Simulation summary

We ran r2SCAN+SOC on In₄PN₂Sb [Pm] and found that its DOS within ~0.2 eV of E_F is 0.133 states/eV per atom.
We ran r2SCAN+rVV10 on NiPd₂Ta [P4/mmm] (biaxially strained by -3.6% in the (001) plane) and found that its DOS within ~0.2 eV of E_F is 1.270 states/eV per atom, its mean magnitude of the group velocity on the Fermi surface is 1.963 10⁵ m/s, its degree of spin polarisation around E_F is 43.15 %, its largest single-site spin moment (m_max) is 0.259 μ_B, its strain energy is 43.41 meV atom⁻¹ and its average of the two in-plane principal stresses (tension taken as positive) is -14.24 GPa.
When Zn₂Au₂Pd [R3̄m] (biaxially strained by -1% in the (0001) plane) is calculated with HSE06, the DOS within ~0.2 eV of E_F is 0.171 states/eV per atom, the strain energy is 2.368 meV atom⁻¹ and the average of the two in-plane principal stresses (tension taken as positive) is -2.325 GPa.
When GaAlNAs [R3m] (+1.2% shear strain between [0001] and [11-20]) is calculated with LDA, the DOS within ~0.2 eV of E_F is 0.155 states/eV per atom, the mean magnitude of the group velocity on the Fermi surface is 5.113 10⁵ m/s, the strain energy is 0.268 meV atom⁻¹ and the tangential stress is 0.454 GPa.